Simulation summary

Formula	Symmetry	Case	Functional	Result
Sr2FeO4	I4/mmm	spins up-up-down-down	OFR2	net magnetic moment μ 0.00 Bohr magnetons per atom
ordered Ba0.25Sr0.5Ca0.25S	Cmmm	biaxially strained by -1% in the (001) plane	r2SCAN	average volume per atom 27.4 Å³ per atom